Calculated properties

Ru substituting for Sc at the coincidence interface of Al$_3$Sc(111) with Ta-terminated WC-type TaN(0001), one solute atom per 0.87 nm², with TaN strained -1.6% and -1.6% to fit a 1:4 surface-cell match at 0° rotation by DFT-r2SCAN (remark: not checked against measurements; an idealized interface, with no sites tried inside the TaN; the host has moments that may be an artifact; the conductor would break within itself first) → surface segregation energy from a substitutional site in bulk Al$_3$Sc to the TaN fracture surface (negative if favorable) 0.73 eV
Cl substituting for Sc at the coincidence interface of Al3Sc(111) with Si-terminated 3C-SiC(111), one solute atom per 1.16 nm², matched at 4:13 surface cells, rotated by 13.9°, SiC strained by 4.1% and 4.1% by DFT-r2SCAN (remark: not checked against measurements; an idealized interface, with no sites tried inside the SiC; the conductor would break within itself first; includes a transfer of charge that parted faces wouldn't have) → surface segregation energy from a substitutional site in bulk Al$_3$Sc to the SiC fracture surface (negative if favorable) -4.01 eV